First-principles data

- Cd₄Se₃Te (Pmm2), gap: HSE06, wavelength: 589, thickness: 500: r2SCAN with independent particles and HSE06's gap spread of the onset of absorption between polarisations 0.17 eV, absorption coefficient at 589 nm 5.35 per μm, limiting solar efficiency of a film 500 nm thick 29.0 %, electronic permittivity by independent particles 6.49
- CdO₃Zn₂ (Imm2), gap: HSE06, wavelength: 589, thickness: 500: r2SCAN+rVV10 with independent particles and HSE06's gap spread of the onset of absorption between polarisations 0.01 eV, absorption coefficient at 589 nm 9.46 per μm, limiting solar efficiency of a film 500 nm thick 28.5 %, electronic permittivity by independent particles 4.51
- Ag3AsS4 (Pmn21), gap: HSE06, wavelength: 589, thickness: 500: r2SCAN+rVV10 with independent particles and HSE06's gap spread of the onset of absorption between polarisations 0.34 eV, absorption coefficient at 589 nm 3.24 per μm, limiting solar efficiency of a film 500 nm thick 24.1 %, electronic permittivity by independent particles 7.15
- Cs₂Hg₃I₈ (Cm), gap: HSE06, wavelength: 589, thickness: 500: r2SCAN with independent particles and HSE06's gap spread of the onset of absorption between polarisations 0.19 eV, absorption coefficient at 589 nm 0.00 per μm, limiting solar efficiency of a film 500 nm thick 7.9 %, electronic permittivity by independent particles 4.08
- GeMg₆O₈ (Fm-3m), gap: G0W0, wavelength: 150, thickness: 500: r2SCAN with independent particles and G0W0's gap spread of the onset of absorption between polarisations 0.00 eV, absorption coefficient at 150 nm 12.70 per μm, limiting solar efficiency of a film 500 nm thick 0.0 %, electronic permittivity by independent particles 2.70, Abbe number 86.4